Simulation summary

| Crystal | Space group | Case | Functional | Remark | Result |
|---|---|---|---|---|---|
| cubic KTaO$_{3}$ | - | - | HSE06 | doubtful: two programs disagree under PBEsol | ⟨d$_{NN}$⟩ 2.159 Å |
| InSn | P$\bar{6}$m2 | superlattice period 1 + 1 | r2SCAN | doubtful: the k-mesh, or the interpolation on it, may be too coarse | ⟨d$_{NN}$⟩ 3.322 Å; lattice constant a 3.322 Å; c 5.589 Å |
| Ba$_{2}$FeRuO$_{6}$ | Fm$\bar{3}$m | - | HSE06 | doubtful: two programs disagree under PBEsol | ⟨d$_{NN}$⟩ 2.142 Å |
| Ir3Sn | Pm-3m | - | r2SCAN | doubtful | ⟨d$_{NN}$⟩ 2.801 Å |
| TiCo3 | I4/mmm | - | PBEsol | doubtful | ⟨d$_{NN}$⟩ 2.476 Å; c 14.17 Å |